DFT results

rhombohedral Ag2SnGeCl6 (R3, No. 146)
functional: r²SCAN
enthalpy of formation: -0.85 eV atom⁻¹

MgTiAuCu (F-43m)
functional: TM
electronic DOS in a window of about ±0.2 eV centered on the Fermi energy: 0.558 states/eV per atom
average electron speed at the Fermi level: 3.700 10⁵ m/s

cubic NbAl (P2_13, No. 198), with the lattice vectors of NbSn
functional: rSCAN
electronic DOS in a window of about ±0.2 eV centered on the Fermi energy: 0.953 states/eV per atom

InGa3PSb3 (P3m1), +2% uniaxial strain along [0001]
functional: GAM
frequency of the lowest Γ-point optical mode (negative values denote imaginary frequencies): 35.17 cm-1

1T-palladium diselenide (P-3m1, No. 164), at 2 GPa
functional: r2SCAN+D3(BJ)
cell length a: 3.731 Å
lattice parameter c: 4.764 Å
crystallographic density D_x: 7.644 g/cm3
mean nearest-neighbour distance: 2.513 Å
shortest Pd–neighbor distance in the first coordination shell: 2.513 Å
largest Pd–ligand distance in the first coordination shell: 2.513 Å
measured: PdSe2 (distorted pyrite-type orthorhombic, Pbca) at ambient pressure: density 6.77 g/cm³

monoclinic BSH (P2_1/m, No. 11)
functional: vdW-DF3-opt1
frequency of the lowest Γ-point optical mode (negative values denote imaginary frequencies): 60.90 cm-1

As3GaN4 (P-4m2)
functional: r²SCAN
theoretical bandgap: 0.00 eV

SrFeN (P4/nmm)
functional: MACE-MPA-0 (machine-learned potential)
remark: doubtful: it relaxed to a cell whose proportions differ from the given one's by over 8%
C11: 118.4 GPa
C12: 63.45 GPa
C13: 30.30 GPa
C33: 126.4 GPa
C44: -508.4 GPa

tetragonal Zn2SSe (I-42d, No. 122)
functional: HSE06
theoretical E_g (direct): 2.748 eV

LuVO4 (I41/a), on the lattice of ScVO4
functional: HSE06
theoretical E_g (direct): 4.236 eV
measured: unstrained LuVO4 (I41/amd): band gap 3.8 eV (single crystal)

K3NbO4 (I4/mmm)
functional: r²SCAN
C33: 80.55 GPa
C44: 30.41 GPa
polycrystalline Poisson's ratio ν (Hill average): 0.274
polycrystalline longitudinal sound velocity: 5.900 km/s
polycrystalline transverse sound velocity: 3.291 km/s
elastic-constant Debye temperature T_D: 431.6 K

monoclinic Ir2Si3Ge (Pm, No. 6)
functional: PBEsol
compression modulus: 175 GPa